DFT results

DFT-HSE06 gives the point defect Pd(Y) in M-type YTaO4 (substitution level 1/4) an a-axis lattice constant of 6.881 Å, a unit cell dimension b of 11.02 Å, a length of lattice vector c of 5.000 Å, an average bond length at the dopant site (8 nearest neighbors) of 2.409 Å and a relative change in mean atomic volume of -0.892 %.

DFT-r2SCAN gives a slab model of the (11-20) surface of MnFe2Co (~7 Å thick, outermost Mn replaced by Pd) a net magnetic moment μ of 2.37 Bohr magnetons per atom.

DFT-HSE06 gives Rb2N3I (100) [P4/mbm, No. 127] (15.5 Å slab) an electron affinity χ of 1.12 eV.

DFT-HSE06 gives MgScZrIr (110) [F-43m, No. 216] (14.1 Å slab) (remark: doubtful: the cells may differ in a second way, such as a distortion that only some of them made, so their differences needn't come from the stated change) an electron work function of 3.08 eV.

DFT-HSE06 predicts that CuInSn [R-3m, No. 166] has a density of states within about 0.2 eV of the Fermi energy of 0.322 states/eV per atom.

DFT-PBEsol gives KCuTe (11-20) [P-6m2, No. 187] (19.7 Å slab) an E_vac − E_VBM of 3.59 eV.

DFT (LDA) predicts that the neutral point defect Vac(C) (site 2 of 6) in Hf2Ta3VC6 [P3m1, No. 156] (calculated in a cell of 48 atoms) has a density of states within about 0.4 eV of the Fermi energy of 0.315 states/eV per atom.

DFT-PBEsol gives Zn substituting for Ge in VMo4GeSi2 [C2/c] (1 in 4) a density of states within about 0.4 eV of the Fermi energy of 0.612 states/eV per atom.

DFT-PBEsol gives Fr4TlBr5 (100) [I4, No. 79] (11.3 Å slab) an E_surf of 0.11 J/m².

DFT-PBEsol gives CaLa2Ir [R3m, No. 160] a density of states within about 0.4 eV of the Fermi energy of 1.029 states/eV per atom.

rev-vdW-DF2 gives YSeF (11-20) [P63/mmc, No. 194] (7.9 Å slab) (remark: doubtful: it includes the strain energy of another functional's geometry) an E_surf of 0.88 J/m².

DFT-r2SCAN gives Sc2Fe3Cu (10-10) [P63/mmc, No. 194] (12.5 Å slab) an electron work function of 3.34 eV.

DD-r²SCANH predicts that the point defect Ge(Al) (site 6 of 8) in Al8AsSb7 [P3m1, No. 156] (substitution level 1/32) (remark: doubtful) has a total spin moment per cell of 0.000 μB and a maximum site-projected spin moment of 0.000 μB.

DFT-HSE06 gives Ba substituting for Ca in Ca2Rh3Pt [R-3m] (1 in 8) a substitution energy E_sub of 1.04 eV.

DFT-r2SCAN predicts that Y2Au2Bi [P4/mbm, No. 127] has an a-axis lattice constant of 7.906 Å, a length of lattice vector c of 3.917 Å, a mass per unit volume of 10.59 g cm⁻³, an average nearest-neighbor distance of 2.957 Å and a minimum interatomic distance of 2.807 Å.

WC gives CaAg2Ga2 (100) [P4/nmm, No. 129] (6.4 Å slab) (remark: doubtful) a density of states within about 0.2 eV of the Fermi energy of 0.441 states/eV per atom.

r²SCAN+rVV10 predicts that CaSn2Se3 (010) [C2/m, No. 12] (19.0 Å slab) has a calculated smallest valence-to-conduction band gap at the same k-point of 0.501 eV.

SevenNet-l3i5+D3(BJ) (machine-learned potential) gives the neutral point defect Cu(Zn) in Cu2ZnI4 [P-42m, No. 111] (28-site supercell, all Δμ = 0 relative to the elemental phases) a formation enthalpy of 1.10 eV.

DFT (LDA) predicts that Mg4IrCu2 (0001) [R-3m, No. 166] (21.1 Å slab) (remark: doubtful: it includes the strain energy of another functional's geometry) has an E_surf of 0.95 J/m².

DFT-r2SCAN predicts that the neutral point defect V(Y) in YNi4As2 [P42/mnm, No. 136] (calculated in a cell of 28 atoms) has a density of states within about 0.4 eV of the Fermi energy of 0.777 states/eV per atom.

MACE-MPA-0 (machine-learned potential) gives CrB-type YGe (100) (6.4 Å slab) an E_surf of 1.39 J/m².

DFT-r2SCAN predicts that PdCu4 [I4/m, No. 87] has a density of states within about 0.4 eV of the Fermi energy of 0.311 states/eV per atom.

TASK gives a two-dimensional crystal of Bi2S2Se [R-3m, No. 166] (2L) an electron affinity χ of 4.67 eV.

DFT-HSE06 predicts that Zr2PtSi2 (100) [Immm, No. 71] (5.7 Å slab) (remark: doubtful: it includes the strain energy of another functional's geometry) has an E_surf of 2.34 J/m².

DFT (LDA) gives the neutral point defect V(Sb) (site 2 of 3) in Ga3AsSb2 [Pmm2, No. 25] (calculated in a cell of 24 atoms) (remark: doubtful) a total spin moment per cell of 0.001 μB and a maximum site-projected spin moment of 0.000 μB.

DFT-r2SCAN gives the neutral point defect Hf(Pd) (12-fold site) in Hf3Pd4 [R-3, No. 148] (calculated in a cell of 28 atoms) a density of states within about 0.4 eV of the Fermi energy of 0.702 states/eV per atom.

r²SCAN+D3(BJ)-ATM gives TiMo6Al [C2/m, No. 12] a density of states within about 0.4 eV of the Fermi energy of 0.687 states/eV per atom.

DFT-PBEsol predicts that the point defect N(S) in RbAuHgS2 [P-1, No. 2] (substitution level 1/12) has an a-axis lattice constant of 5.723 Å, a unit cell dimension b of 6.820 Å, a length of lattice vector c of 7.251 Å, an average distance from the dopant atom to the nearest neighboring atom of 1.988 Å and a relative change in mean atomic volume of -1.334 %.

DFT-PBEsol gives a neutral P vacancy in KNa2Au3P2 [R-3m] (32-atom cell, from the pure elements) (remark: doubtful) a formation enthalpy of 1.61 eV.

DFT-HSE06 gives In8Sn3 (100) [C2/m, No. 12] (10.2 Å slab) an electron work function of 3.85 eV.

DFT-PBEsol predicts that Zr4Ni8AlGaSb2 [C2/m, No. 12] has a speed of sound (longitudinal, polycrystalline) of 5.666 km/s, a polycrystalline transverse sound velocity of 2.993 km/s and an elastic-constant Debye temperature T_D of 404.9 K.

DFT-r2SCAN predicts that the point defect Mn(Cr) in beta-Cr2N (substitution level 1/18) (remark: doubtful) has a spin polarization around the Fermi energy of -7.53 % and a maximum site-projected spin moment of 3.354 μB.